{"formula": "Bi2Sb2PO4Cl", "sg": "Cm", "xc": "MACE-MPA-0 (machine-learned potential)", "remark": "doubtful: the cell and its end members may not have kept one structure", "energy of mixing from Bi4PO4Cl and Sb4PO4Cl in the C2/m structure [meV/atom]": -18.82}